{"formula": "monoclinic CaMgSn2P4O16", "sg": "C2/m", "xc": "AK13", "remark": "doubtful", "hole mass (harmonic mean over directions) [m_e]": 2.514}
{"formula": "Ruddlesden–Popper Sr3Ti2O7", "case": "Mo replacing Sr (12-fold site), 8.33% Mo-doped", "xc": "PBEsol", "remark": "doubtful: the moment doesn't fit the electron count, so bands are partly filled on this k-mesh", "net spin moment of the cell [μB]": 3.564, "largest spin moment on one atom [μB]": 2.187}
{"formula": "orthorhombic intermetallic BaAg", "sg": "Pnma", "case": "(010) surface plane, 9.7-Å-thick slab", "xc": "SOGGA", "work function [eV]": 2.49}
{"formula": "TaPt2", "sg": "I4/mmm", "xc": "AM05", "remark": "doubtful: it includes the strain energy of another functional's geometry", "formation energy [eV/atom]": -0.75}
{"formula": "orthorhombic intermetallic Ti2Pd3", "sg": "Cmcm", "case": "(010) surface plane, 9.4-Å-thick slab", "xc": "optPBE-vdW", "work function [eV]": 4.56}
{"formula": "monoclinic BeCdZn2S4 (beryllium cadmium zinc sulfide)", "sg": "Cm", "case": "neutral S vacancy (site 5 of 8), 32-atom host supercell, chemical potentials taken from the elemental phases", "xc": "PET-OMat-S (machine-learned potential)", "formation energy [eV]": 2.40}
{"formula": "monoclinic Cs3GaP2 (cesium gallium phosphide)", "sg": "P21/c", "case": "Hg replacing Ga (site 1 of 2), substituted fraction x = 1/8", "xc": "HSE06", "remark": "doubtful: it includes the strain energy of another functional's geometry", "substitution energy [eV]": 1.69}
{"formula": "tetragonal Ti2RuNiSb2 (titanium ruthenium nickel antimonide)", "sg": "I-42d", "case": "(110) surface plane, 10.6-Å-thick slab", "xc": "HISS", "electron affinity [eV]": 3.79}
{"formula": "T′-lanthanum copper oxide", "case": "Br replacing O (6-fold site), substituted fraction x = 1/20", "xc": "SevenNet-l3i5 (machine-learned potential)", "substitution energy [eV]": 2.05}
{"formula": "monoclinic Ga2Al10As7PSb4", "sg": "Cm", "xc": "PBEsol", "energy of mixing from GaAl5As4Sb2 and GaAl5P4Sb2 in the P3m1 structure [meV/atom]": 3.897}
{"formula": "rhombohedral SnGe4S2Se3", "sg": "R3m", "case": "neutral Ge vacancy (site 2 of 4), 40-atom host supercell, chemical potentials taken from the elemental phases", "xc": "PBEsol", "formation energy [eV]": 0.44}
{"formula": "MgZrTiO5", "sg": "Cm", "case": "neutral Zr vacancy (site 2 of 2), 48-atom cell", "xc": "DD-r2SCANH", "remark": "doubtful", "calculated widest gap near the Fermi level [eV]": 3.526}